Simulation summary

At the r²SCAN level, Hf2VAl3 (P63/mmc) shows a nearest neighbours (Al–Al) of 2.61 Å, a nearest neighbours (V–Al) of 2.65 Å and a nearest neighbours (Hf–Al) of 3.04 Å. According to r²SCAN+rVV10, KTlReBr6 (P-31c) has a nearest neighbours (Re–Br) of 2.52 Å, a nearest neighbours (K–Br) of 3.25 Å and a nearest neighbours (Tl–Br) of 3.27 Å. According to r²SCAN, BaP2TeS8 (R-3) has a nearest neighbours (P–S) of 1.99 Å, a nearest neighbours (Te–S) of 2.70 Å and a nearest neighbours (Ba–S) of 3.46 Å. According to r²SCAN, TaCrB (Pnma) has a nearest neighbours (Cr–B) of 2.20 Å and a nearest neighbours (Ta–B) of 2.39 Å. At the r²SCAN level, L21 LaCu2In shows a nearest neighbours (Cu–In) of 2.97 Å and a nearest neighbours (La–Cu) of 2.97 Å. At the r²SCAN level, YScPt2 (Amm2) shows a nearest neighbours (Y–Pt) of 2.77 Å and a nearest neighbours (Sc–Pt) of 2.83 Å. At the r²SCAN+rVV10 level, CsRbPdH2 (R3m) shows a nearest neighbours (Pd–H) of 1.66 Å, a nearest neighbours (Rb–H) of 2.84 Å and a nearest neighbours (Cs–H) of 3.00 Å. At the r²SCAN level, MgGa7 (Fm-3m) shows a nearest neighbours (Ga–Ga) of 2.94 Å and a nearest neighbours (Mg–Ga) of 2.94 Å. At the r²SCAN level, ZrPdZn (P-62m) shows a nearest neighbours (Pd–Zn) of 2.59 Å and a nearest neighbours (Zr–Pd) of 2.80 Å. According to r²SCAN+U+rVV10, Cs2RbMoBr6 (Fm-3m) has a nearest neighbours (Mo–Br) of 2.61 Å, a nearest neighbours (Rb–Br) of 3.15 Å and a nearest neighbours (Cs–Br) of 4.08 Å. At the r²SCAN level, Sr6IrAu2 (Pnnm) shows a nearest neighbours (Sr–Ir) of 2.93 Å and a nearest neighbours (Sr–Au) of 3.13 Å. According to r²SCAN, Y5PtCu4 (P4/mmm) has a nearest neighbours (Y–Cu) of 2.99 Å and a nearest neighbours (Y–Pt) of 3.00 Å. At the r²SCAN level, Mn2Co4GaAl (P4/mmm) shows a nearest neighbours (Co–Al) of 2.45 Å, a nearest neighbours (Mn–Co) of 2.45 Å and a nearest neighbours (Co–Ga) of 2.46 Å. According to r²SCAN, Mg15In (P-6m2) has a nearest neighbours (Mg–Mg) of 3.15 Å and a nearest neighbours (Mg–In) of 3.16 Å. According to r²SCAN+rVV10, HoSbBr6 (C2) has a nearest neighbours (Ho–Br) of 2.78 Å and a nearest neighbours (Sb–Br) of 2.81 Å. According to r²SCAN, BaMgMnS3 (Cmcm) has a nearest neighbours (Mn–S) of 2.35 Å, a nearest neighbours (Mg–S) of 2.62 Å and a nearest neighbours (Ba–S) of 3.21 Å.